Calculated properties

crystal & symmetry & method & result \\
\hline
Zr$_{3}$Se$_{4}$ (zirconium selenide) & P6$_{3}$/m & r²SCAN+rVV10 & Drude plasma energy ħΩ_p 1.85 eV; root-mean-square Fermi velocity 3.86 ×10⁵ m/s; ρ·λ 57.5 ×10⁻¹⁶ Ω m²; minimum plasma frequency 1.63 eV; ω$_{p}$,max 1.95 eV; ρ × λ (best axis) 52.1 ×10⁻¹⁶ Ω m² \\
FeIr$_{3}$ intermetallic & Pmmm & DFT (r2SCAN) & Drude plasma energy ħΩ_p 5.22 eV; root-mean-square Fermi velocity 4.02 ×10⁵ m/s; ρ·λ 8.54 ×10⁻¹⁶ Ω m²; minimum plasma frequency 3.49 eV; ω$_{p}$,max 7.10 eV; ρ × λ (best axis) 5.37 ×10⁻¹⁶ Ω m² \\
MnFe$_{2}$Ga$_{3}$ intermetallic & Cmmm & DFT (r2SCAN) & Drude plasma energy ħΩ_p 2.86 eV; root-mean-square Fermi velocity 3.05 ×10⁵ m/s; ρ·λ 20.0 ×10⁻¹⁶ Ω m²; minimum plasma frequency 2.57 eV; ω$_{p}$,max 3.07 eV; ρ × λ (best axis) 18.2 ×10⁻¹⁶ Ω m² \\
MnCoIrSn intermetallic & F-43m & DFT (r2SCAN) & Drude plasma energy ħΩ_p 4.91 eV; root-mean-square Fermi velocity 6.79 ×10⁵ m/s; ρ·λ 14.7 ×10⁻¹⁶ Ω m²; spin polarization of the current 86 % \\